Computed values

| compound | case | functional | remark | result |
|---|---|---|---|---|
| vacuum-separated Hf0.5Zr0.5O2 (010) slab containing 6 cation planes and constructed from the antipolar orthorhombic structure (space group Pbca) | Miller indices referred to a 10.0 × 5.2 × 5.1 Å cell, alternating Hf and Zr planes, 2 O each replaced by 2 F per surface per 51 Å² cell | r²SCAN+rVV10 | not checked against measurements | surface energy (mean of both faces, relative to the crystal and free HF and H2O at 0 K) 0.11 J/m²; energy relative to the bulk monoclinic (P21/c) phase and free HF and H2O at 0 K 50.8 meV per cation; energy of the crystal that it was cut from relative to the bulk monoclinic (P21/c) phase 21.6 meV per cation; magnitude of the difference between its faces' vacuum levels 0.17 eV |
| a free-standing (211) film of 5 cation layers cut from antipolar orthorhombic (Pbca) ZrO2 | indexed on a 10.1 × 5.3 × 5.1 Å cell, at -3% biaxial strain, bare | one-shot HSE06 on r²SCAN+rVV10 orbitals and geometries | not checked against measurements | surface energy (mean of both faces, relative to the equally strained crystal) 0.97 J/m²; energy relative to the bulk monoclinic (P21/c) phase without strain 391.2 meV per cation; energy of the equally strained crystal that it was cut from relative to the bulk monoclinic (P21/c) phase without strain 132.1 meV per cation |